First-principles data

Formula, Space group, System, Method, Remark, Smallest-magnitude principal value of A(¹⁸³W) [MHz], ¹⁸³W A-tensor principal component with the second-largest absolute value [MHz], A(¹⁸³W) principal value (largest in magnitude) [MHz]
monoclinic HfO2, P21/c, "La on Hf's site next to W on Hf's site, charge 0, spin 1/2, about C1 symmetry, nucleus: W with 7 O at 1.92 to 2.23 Å, part of the defect and with the most spin", HSE06 hybrid DFT, "transition-metal guests' couplings missed their lab check; much of the isotropic part may be the PAW potential's error; the PAW potential made test molecules' isotropic parts too large; the orbital term is left out, and may be large; the isotropic part lacks core polarization; in a test radical the isotropic part was over 25% off the all-electron value", -110, -185, -235
InGaZnO₄, P2/m, "tungsten on the indium site, Ga and Zn ordered in rows, charge +1, spin 1, on the In site with 6 O at a mean 2.19 Å, about C2h symmetry, nucleus: W with 6 O at 2.02 to 2.13 Å, part of the defect and with the most spin", HSE06 hybrid DFT, "transition-metal guests' couplings missed their lab check; sensitive to the k-mesh; much of the isotropic part may be the PAW potential's error; the PAW potential made test molecules' isotropic parts too large; rough, as it's sensitive to the k-mesh; the orbital term is left out, and may be large; the isotropic part lacks core polarization; in a test radical the isotropic part was over 25% off the all-electron value", -76.8, -124, -129